r²SCAN+rVV10 predicts that (001)-oriented polar orthorhombic Hf0.5Zr0.5O2 (space group Pca2_1) between short-circuited (110)-oriented molybdenum electrodes (8 cation planes thick, ordered alloy, bcc Mo strained to fit the film, abrupt single-domain model, polarization counted from cubic fluorite, with Zr in place of all the outermost cations at its top interface, polarized away from the top interface, planes counted from the interface that the polarization points away from) (remark: not checked against measurements) has a plane-resolved DOS at E = EF in cation plane no. 1 of 0.076 per eV per cation, a plane-resolved DOS at E = EF in cation plane no. 2 of 0.0057 per eV per cation, a plane-resolved DOS at E = EF in cation plane no. 3 of 0.00025 per eV per cation, a plane-resolved DOS at E = EF in cation plane no. 4 of 2.2e-05 per eV per cation, a plane-resolved DOS at E = EF in cation plane no. 5 of 4.6e-05 per eV per cation and a plane-resolved DOS at E = EF in cation plane no. 6 of 0.00058 per eV per cation. r²SCAN+rVV10 predicts that an orthorhombic (Pca2_1) Hf0.5Zr0.5O2(001) ferroelectric capacitor with Ti-terminated TiN(111) electrodes at zero bias (8 cation planes thick, ordered alloy, rock-salt TiN strained to fit the film, single domain, polarization counted from cubic fluorite, with Si in place of all the outermost cations at its top interface, polarized away from the top interface, planes counted from the interface that the polarization points away from) (remark: not checked against measurements; an interface reacted; the film became distorted at an interface) has a plane-resolved DOS at E = EF in cation plane no. 1 of 0.023 per eV per cation, a plane-resolved DOS at E = EF in cation plane no. 2 of 0.0058 per eV per cation, a plane-resolved DOS at E = EF in cation plane no. 3 of 0.00046 per eV per cation, a plane-resolved DOS at E = EF in cation plane no. 4 of 9.2e-05 per eV per cation, a plane-resolved DOS at E = EF in cation plane no. 5 of 0.00065 per eV per cation and a plane-resolved DOS at E = EF in cation plane no. 6 of 0.0099 per eV per cation.